First-principles data

Zr2V4Mo2Si3Ge (C2)
functional: PBEsol
DOS near EF (about ±0.4 eV): 0.950 states/eV per atom

MgPtSi (Pnma)
functional: LDA
DOS near EF (about ±0.4 eV): 0.307 states/eV per atom

TiZrSi2 (Pmm2)
functional: LDA
DOS near EF (about ±0.4 eV): 0.594 states/eV per atom

tetragonal bilayer strontium ruthenate
functional: TPSS
DOS near EF (about ±0.4 eV): 0.326 states/eV per atom
spin polarization near the Fermi level: -51.45 %
largest atomic spin magnetic moment: 1.384 μB